With B3LYP-D4/C-PCM, we obtain for TS1 (aqueous Ti–O cleavage by H2PO4⁻, Ti(OH)3-OTi(OH)3 cluster model of TiO2) (3 further explicit waters, etchant at 1 mol/L, a path on which the metal first binds the new group; at this point: Ti-O forms) a titanium–oxygen separation along the bond to the leaving group of 1.827 angstrom, a magnitude of the imaginary wavenumber of 84 cm^-1, a length of the forming Ti–O bond of 2.845 angstrom and an entering group–reaction centre–leaving group angle of 80 deg.

Calculations on the model's 14 Ga atoms bonded to three N and one O in the GaN in a stack of Al2SiO5-on-GaN heterostructure with (0001) substrate orientation with PBEsol on HSE06 geometries (remark: atoms' shifts narrowly missed their lab check; one small model of the interface) yield a mean initial-state Ga 2p binding energy shift relative to the average in the GaN interior of -0.05 eV, a minimum initial-state Ga 2p core-level shift relative to the mean line inside the GaN of -0.44 eV and a maximum initial-state Ga 2p binding energy shift relative to the average line inside the GaN of 0.24 eV.

Calculations on an O atom (bonded to 2 Ga and 1 Zn; 3.82 Å from the defect) at an O vacancy holding two H (charge +2; as one H on metal and a hydroxyl; the missing O was bonded to 2 In, 1 Ga and 1 Zn; nearest metals Zn at 2.0 Å, Ga at 2.1 Å, In at 2.5 Å, In at 2.9 Å and Ga at 3.2 Å) in In-Ga-Zn oxide (amorphous, 1:2:1 metal atomic ratio) with DFT (r2SCAN) (remark: such values missed their lab check; a learned potential made the glass) yield a ¹⁷O quadrupolar coupling constant C_Q of 5.06 MHz and a quadrupolar asymmetry parameter ηQ of 0.53.

With HSE06 ΔSCF, we obtain for a Si atom (bonded to 3 O at 1.61 to 1.64 Å and 1 N at 1.78 Å; 0.6 Å into the amorphous Si4O5N2 from the interface) in a stack of Si4O5N2 on Si(001) (remark: atoms' shifts narrowly missed their lab check; one small model of the interface; the frozen core made Si's shifts 12% too large in test molecules; includes this model's interface dipole) a Si 2p chemical shift from the average binding energy in the bulk-like region of the elemental Si of 3.37 eV.